Calculated properties

[PET-OMAD-S (machine-learned potential)] trigonal ordered CuAl0.25Ga0.75O2 [P-3m1, No. 164], +2.4% biaxial strain parallel to (0001): strain energy = 10.63 meV per atom, mean in-plane stress (negative in compression) = 6.355 GPa
[DFT-LDA] monoclinic CdZn2O3 [Cm, No. 8], sheared by +1.5% between the [100] and [010] axes: strain energy = 0.226 meV per atom, τ_shear = 0.378 GPa
[SevenNet-l3i5 (machine-learned potential)] monoclinic HfNbNO3 [P21, No. 4], -1% biaxial strain parallel to (001): strain energy = 2.672 meV per atom, mean in-plane stress (negative in compression) = -3.765 GPa
[PET-OMat-S (machine-learned potential)] orthorhombic TaSiCSn [Pmm2, No. 25], -0.8% biaxial strain parallel to (001): strain energy = 1.596 meV per atom, mean in-plane stress (negative in compression) = -1.894 GPa
[PW91] Li2SbNbO6 [R-3], -1% uniaxial strain along [11-20] (remark: doubtful: it includes the strain energy of another functional's geometry): strain energy = 2.225 meV per atom
[r2SCAN+D3(BJ)] zinc blende ZnTe, +1% biaxial strain parallel to (001): strain energy = 0.977 meV per atom, mean in-plane stress (negative in compression) = 0.690 GPa
[PET-OMat-S (machine-learned potential)] beta-SrSi2 [I41/amd], +3% biaxial strain in the (110) plane, other dimensions held: strain energy = 18.05 meV per atom, mean in-plane stress (negative in compression) = 3.925 GPa
[DFT (PBEsol)] tetragonal Ca2Pb3Sn3 [P-4m2, No. 115], -0.75% biaxial strain parallel to (001): strain energy = 0.569 meV per atom, mean in-plane stress (negative in compression) = -0.423 GPa